When Y$_{2}$Al$_{3}$Si$_{2}$ (001) (C2/m) (12.9 Å thick) is calculated with r2SCAN+SOC, the E$_{surf}$ is 1.24 J/m2.
We ran HSE06 on Sr$_{2}$Ni$_{2}$Sb$_{2}$N (P$\bar{1}$) and found that its average DOS within approximately ±0.4 eV of the Fermi level is 0.414 states/eV per atom.
We ran PBEsol on the (10-10) surface of MgAl2B6 (P6/mmm) (13.6 Å film) and found that its E$_{surf}$ is 2.92 J/m2.
When ZrPtGa$_{2}$ (001) (Pnma) (14.8 Å thick) is calculated with HSE12 (remark: doubtful: it includes the strain energy of another functional's geometry), the E$_{surf}$ is 2.09 J/m2.
When GaGeSb (10$\bar{1}$1) (R$\bar{3}$m) (14.5 Å thick) is calculated with PBEsol, the E$_{surf}$ is 0.65 J/m2.
We ran r2SCAN on K$_{2}$AuCoO$_{4}$ (Amm2) and found that its atomic volume is 18.3 A^3/atom.
We ran r2SCAN+rVV10 on substitutional Nb on the Mo site (12-fold site) in Mo$_{3}$B$_{2}$ (P4/mbm) (on 1 of 18 sublattice sites) and found that its substitutional energy is -0.31 eV.
When TiNi$_{3}$Al$_{6}$ (Amm2) is calculated with MEAM (force field) (remark: doubtful: the cell and its end members may not have kept one structure), the E$_{mix}$ (ref. Ti$_{2}$Al$_{3}$ and Ni$_{2}$Al$_{3}$, both I4/mmm) is 11.49 meV/atom.
We ran PBEsol on La$_{5}$NS$_{4}$ (R$\bar{3}$m) and found that its softest optical mode frequency at q = 0 (negative if unstable) is 62.68 cm-1.
When Zr$_{2}$Ti$_{2}$CrN$_{5}$ (I4/mmm) is calculated with r2SCAN+rVV10, the average DOS within approximately ±0.2 eV of the Fermi level is 0.391 states/eV per atom, the spin polarization around the Fermi energy is 7.63 % and the maximum atom-resolved spin moment is 2.748 μB.
We ran HSEsol on NaAgF$_{2}$ (100) (C2/m) (10.9 Å thick) and found that its CBM depth below vacuum is 3.30 eV.
We ran LDA on Ti$_{4}$SiC$_{2}$As (11$\bar{2}$0) (P$\bar{6}$m2) (4.6 Å thick) and found that its calculated band gap is 0.00 eV.
We ran WC on ScAgSn (P63mc) and found that its average DOS within approximately ±0.4 eV of the Fermi level is 0.312 states/eV per atom.
When the (110) surface of NbV2Mo (P4/mmm) (8.7 Å film) is calculated with PBEsol, the calculated band gap is 0.00 eV.
We ran r2SCAN on ScTiCu$_{4}$Al$_{2}$ (P4/mmm) and found that its average DOS within approximately ±0.4 eV of the Fermi level is 0.300 states/eV per atom.
When Sn substituting for As in Ag2AlAsS4 (P1) (1 in 4) is calculated with PBEsol (remark: doubtful: the moment doesn't fit the electron count, so bands are partly filled on this k-mesh), the calculated maximum gap around the Fermi energy is 0.456 eV and the calculated E$_{gap}$ (HOMO-LUMO) is 0.000 eV.
We ran PBEsol on a film, in (100) orientation, of LaAuInGa$_{2}$ (approximately 9 Å in thickness, {100}-oriented in the parent tetragonal frame, aluminum in place of the outermost gallium) and found that its average DOS within approximately ±0.2 eV of the Fermi level is 0.674 states/eV per atom.
We ran r2SCAN+SOC on a neutral Pt vacancy (7-fold site) in Ba3Pt7Pd2 (C2/m) (36-atom cell) and found that its average DOS within approximately ±0.4 eV of the Fermi level is 0.523 states/eV per atom.
When InSn$_{3}$ (11$\bar{2}$0) (P$\bar{6}$m2) (9.9 Å thick) is calculated with r2SCAN (remark: doubtful: the k-mesh, or the interpolation on it, may be too coarse), the average DOS within approximately ±0.2 eV of the Fermi level is 0.453 states/eV per atom.
When W$_{2}$S$_{5}$O (C2/m) is calculated with r2SCAN, the formation energy is -0.49 eV atom⁻¹.
We ran r2SCAN on a neutral N vacancy in Hf4BN3 (Pm-3m) (32-atom cell) and found that its average DOS within approximately ±0.4 eV of the Fermi level is 0.259 states/eV per atom.
When a neutral Ag vacancy (12-fold site) in CaAg4P2 (Cmmm) (35-atom cell) is calculated with HSE06, the average DOS within approximately ±0.4 eV of the Fermi level is 0.193 states/eV per atom.
When Zn substituting for Ni in MnNi2Al4 (R-3m) (1 in 8) is calculated with HSE06 (remark: doubtful: the cells may be in different spin or electronic states, so their differences needn't come from the stated change), the average DOS within approximately ±0.4 eV of the Fermi level is 0.245 states/eV per atom, the spin polarization around the Fermi energy is -2.02 % and the net μ$_{spin}$ per cell is 11.66 μB.
When Ni2In-type Zr$_{2}$Al is calculated with PET-OMAD-S (machine-learned potential), the elastic stiffness c44 is 48.43 GPa, the polycrystalline Poisson's ratio ν (Hill average) is 0.287, the longitudinal acoustic velocity (polycrystalline average) is 5.311 km s⁻¹, the aggregate shear-wave velocity V$_{S}$ is 2.901 km s⁻¹ and the Debye temperature (elastic) is 355.1 K.
We ran PET-OMat-S+D3(BJ) (machine-learned potential) on a neutral vacant K site in KCuH$_{2}$ (C2/m) (relative to the pure elements, supercell of 32 atoms) and found that its defect formation energy is 1.74 eV.
We ran r2SCAN+rVV10 on ordered Bi$_{2}$Se$_{2}$Te$_{0.5}$S$_{0.5}$ (C2/m) and found that its formation energy is -0.38 eV atom⁻¹.
When Y$_{3}$Ru$_{2}$Au (110) (P4/mmm) (12.0 Å thick) is calculated with HSE06, the calculated band gap is 0.00 eV.
When substitutional Mg on the Ti site in Ti$_{2}$PdAl$_{8}$ (P4/mmm) (on 1 of 8 sublattice sites) is calculated with HSE06 (remark: doubtful), the substitutional energy is 1.64 eV.
When ordered Hf$_{0.5}$Zr$_{0.5}$TiMnRu (P$\bar{4}$m2) is calculated with WC, the average DOS within approximately ±0.4 eV of the Fermi level is 0.833 states/eV per atom, the spin polarization around the Fermi energy is -19.22 %, the maximum atom-resolved spin moment is 0.369 μB, the magnetocrystalline anisotropy energy (positive for an easy axis) is 0.004 meV/atom, the E$_{MCA}$/V (easy axis positive) is 0.046 MJ/m³ and the orbital magnetic moment of the most magnetic element is 0.015 μB.
We ran r2SCAN on substitutional Mo on the Zr site (8-fold site) in Mn5Si3-type Zr$_{5}$Si$_{3}$ (on 1 of 20 sublattice sites) and found that its lattice constant a is 7.960 Å, its c lattice constant is 5.534 Å, its ⟨d$_{NN}$⟩ (dopant site, 8-fold coordination) is 2.739 Å and its relative change in volume per atom is -1.556 %.
We ran MS-PBEl on B$_{7}$N$_{5}$P$_{2}$ (R3m) (remark: doubtful: it includes the strain energy of another functional's geometry) and found that its formation energy is -0.51 eV atom⁻¹.
We ran r2SCAN+SOC on Sr$_{2}$Pd$_{3}$AsP$_{2}$ (Immm) and found that its average DOS within approximately ±0.4 eV of the Fermi level is 0.362 states/eV per atom.